Computed values

## IrAlO4 (Cmmm, No. 65), (100) face, t_film = 12.4 Å
PBEsol results
work function φ: 7.22 eV

## Nb2CoNi3 (P63/mmc, No. 194), (10-10) face, t_film = 4.1 Å
HISS results
computed band gap Eg: 0.00 eV

## TiAl (I41/amd), neutral Al vacancy, 36-atom cell, Ti-rich
PBEsol results
defect formation enthalpy ΔHf: 2.13 eV

## Ti3In (Fm-3m, No. 225), neutral In on the Ti site (In_Ti) (next to 4 In and 4 Ti), titanium-rich, 32 atoms/cell
r²SCAN+rVV10 results
remark: doubtful: it includes the strain energy of another functional's geometry
defect formation enthalpy ΔHf: 0.96 eV